Simulation summary

According to PBEsol, Co3SiGe2 (space group P-3m1, trigonal) has a net spin moment of 0.3 μB/atom.
According to PBEsol, zincblende SiSn has a formation enthalpy of 0.1 eV per atom.
According to MS2, Y2MnCo3 (space group R-3m) has a DOS near E_F (about ±0.2 eV) of 0.763 states/eV per atom, a spin polarisation in the vicinity of the Fermi level of -25.92 % and a largest local spin magnetic moment μ_spin of 3.031 Bohr magnetons.
At the PET-MAD-S 1.6 (machine-learned potential) level, HfAu2K2Te4 (space group C222, orthorhombic) shows a mean atomic volume of 32 Å³/atom.
According to AM05, C15 uranium dialuminide has a DOS near E_F (about ±0.2 eV) of 1.791 states/eV per atom, a spin polarisation in the vicinity of the Fermi level of 30.24 % and a largest local spin magnetic moment μ_spin of 1.867 Bohr magnetons.
According to r2SCAN, La2Pd3Au4 (space group Fmmm) (-2% biaxial strain in the (100) plane) has a lattice parameter a of 5.584 Å, a unit-cell parameter b of 9.215 Å, a c-axis lattice parameter of 13.70 Å, a mass per unit volume of 13.05 g/cm^3, a mean distance to the closest neighbouring atom of 2.804 Å and a d_min(La–first shell) of 3.097 Å.
According to PBEsol, NiFe2Si (space group P4/mmm, tetragonal) has a mean atomic volume of 11 Å³/atom.
According to HSE06, Cu3LuP2 (space group P-3m1, trigonal) has a bulk modulus of 115 GPa.
At the PET-OMat-S+D3(BJ) (machine-learned potential) level, CdAgAsS4 (space group I-4, tetragonal) shows a stiffness matrix element C44 of 14.21 GPa, a Poisson's ratio (Hill) of 0.360, a polycrystalline P-wave velocity of 3.103 km s⁻¹, a S-wave velocity of the polycrystalline material of 1.453 km s⁻¹ and a Debye temperature derived from elastic moduli of 167.8 K.
At the PBEsol level, Zr2HfN (space group Immm, orthorhombic) (-0.75% biaxial strain in the (001) plane) shows a DOS near E_F (about ±0.2 eV) of 0.579 states/eV per atom, an average electron speed at the Fermi level of 3.739 10⁵ m/s, a strain-induced change in total energy of 2.130 meV/atom and a mean in-plane stress (negative in compression) of -2.524 GPa.
At the LDA level, Al5Mn2Sc (space group I4/mmm, tetragonal) (remark: doubtful: it includes the strain energy of another functional's geometry) shows a formation enthalpy of -0.3 eV per atom.
At the WC level, NbSrF6 (space group Fm-3m, cubic) (remark: doubtful: the average over energy may be far from the value at the Fermi level itself, and can even change the other way) shows a DOS near E_F (about ±0.2 eV) of 1.782 states/eV per atom.
According to r2SCAN, ZnRh2Ca2 (space group Immm, orthorhombic) has a DOS near E_F (about ±0.2 eV) of 0.503 states/eV per atom.
At the HISS level, VWMoPd (space group P4/nmm) shows a computed energy band gap of 0.0 eV.
According to r2SCAN, In5P2Sb3 (space group Immm) (+2.25% shear strain between [100] and [001]) has a mean distance to the closest neighbouring atom of 2.822 Å, a d_min(P–first shell) of 2.663 Å and a maximum distance from P to its first-shell neighbors of 2.927 Å.
According to rVV10, CCl2OS (space group P21/c, monoclinic) has a formation enthalpy of -0.6 eV per atom.
According to r2SCAN, Cu4Pb4TeSSe4 (space group P-1, triclinic) (+2.4% biaxial strain in the (100) plane) has a maximum distance from Te to its first-shell neighbors of 2.700 Å and an ε_⊥ (normal to the (100) plane) of -3.310 %.
At the rev-vdW-DF2 level, NiFeSe (space group P-3m1, trigonal) shows a net spin moment of 0.9 μB/atom.
At the SCAN+rVV10 level, Ni3Rh3Fe (space group I4mm, tetragonal) (on the lattice of FeCo3Ni3) shows a DOS near E_F (about ±0.2 eV) of 1.037 states/eV per atom, a spin polarisation in the vicinity of the Fermi level of -15.57 % and a largest local spin magnetic moment μ_spin of 2.672 Bohr magnetons.
At the r²SCAN+D3(BJ) level, C26H34N4 (space group P-1, triclinic) (at 1 GPa) (remark: doubtful: the cell isn't fully relaxed) shows a computed smallest valence-to-conduction band gap at the same k-point of 1.700 eV.
At the r2SCAN level, Rb2CrCl2Br2 (space group I4/mmm) (spins alternating (110) planes) shows a largest local spin magnetic moment μ_spin of 3.513 Bohr magnetons.
According to PBEsol, La2YO4Cl (space group P4/mmm, tetragonal) has a stiffness matrix element C11 of 157.4 GPa, a stiffness matrix element C12 of 58.86 GPa, a stiffness matrix element C13 of 20.38 GPa, a stiffness matrix element C33 of 74.36 GPa and a stiffness matrix element C44 of -1.28 GPa.
At the PBEsol level, MnCaSb2 (space group P4/nmm, tetragonal) shows a net spin moment of 0.0 μB/atom.
At the PBEsol level, MnMoAs2 (space group Pmn21) (spins up-up-down-down) shows a mean distance to the closest neighbouring atom of 2.452 Å.
At the N12-SX level, TlInF6 (space group R-3, rhombohedral) shows a computed energy band gap of 4.4 eV.
At the SCAN+rVV10 level, SmAuO2 (space group R-3m) shows a DOS near E_F (about ±0.2 eV) of 1.267 states/eV per atom, an average electron speed at the Fermi level of 0.404 10⁵ m/s, a spin polarisation in the vicinity of the Fermi level of 100 % and a largest local spin magnetic moment μ_spin of 4.973 Bohr magnetons.
According to r²SCANh, C6H5FN2 (space group P-1, triclinic) (at 1.5 GPa) has a computed smallest valence-to-conduction band gap at the same k-point of 4.403 eV.
According to PBEsol, MgCaSb (space group I4/mmm, tetragonal) has a mean atomic volume of 26 Å³/atom.
At the HSE06 level, Ba2Pd6GaAs (space group R-3m) (remark: doubtful) shows a computed energy band gap of 0.2 eV.
According to HSE06, NbTaB4 (space group Pmmm, orthorhombic) (remark: doubtful) has a DOS near E_F (about ±0.4 eV) of 0.271 states/eV per atom.
At the HSE06+D3 level, Ti4SnS10 (space group C2/m) shows a mean atomic volume of 20 Å³/atom.
According to PBEsol, Bi2Zn2Ba (space group I4/mmm, tetragonal) (+1.5% uniaxial strain along [110], other dimensions held) has a DOS near E_F (about ±0.2 eV) of 0.269 states/eV per atom and a uniaxial tensile stress (negative in compression) of 0.856 GPa.